Computed values

crystal; space group; case; theory; remark; work function Φ [eV]
La-Ru-Pd compound La2RuPd; Fm-3m, No. 225; (110) surface plane, 12.6 Å thick film; DFT (PBEsol); -; 3.12
Hf-Mn-Fe compound Hf4MnFe3; P4/mmm, No. 123; (110) surface plane, 4.4 Å thick film; DFT (r2SCAN); doubtful; 4.17
V-Pd compound V2Pd5; C2/c, No. 15; (001) surface plane, 7.0 Å thick film; DFT (r2SCAN); doubtful; 4.40
ReFeP; -; (010) film, about 8 Å thick, with Cr for the outermost Fe; hybrid DFT (HSE06); doubtful; 4.26
TiPd2In; P63/mmc; (11-20) surface, 8.7 Å film; DFT (r2SCAN); -; 4.17
Mo-Ir compound MoIr2; I41/amd, No. 141; (001) surface plane, 17.3 Å thick film; HLE17; doubtful: the run may have ended in a false, metastable or unconverged electronic or spin state; 5.46
titanium molybdenum carbide Ti5MoC6; C2/m, No. 12; (010) surface plane, 13.7 Å thick film; WC; -; 3.22
Mg-Y-Pd-Au compound Mg3Y3Pd2Au; P-62m, No. 189; (10-10) surface plane, 12.9 Å thick film; DFT (PBEsol); -; 3.28
Ta2WCo9; -; (0001) film, about 12 Å thick ({111} on the underlying cubic axes), with Rh for the outermost Co; hybrid DFT (HSE06); -; 5.27
hafnium ruthenium carbide Hf2Ru6C; Fm-3m, No. 225; (111) surface plane, 18.3 Å thick film; HISS; -; 4.48
Au-Ga compound Au2Ga5; C2/c, No. 15; (001) surface plane, 4.9 Å thick film; DFT (r2SCAN); -; 4.49
titanium selenide Ti2Se; C2/m, No. 12; (110) surface plane, 9.8 Å thick film; hybrid DFT (HSE06); -; 3.43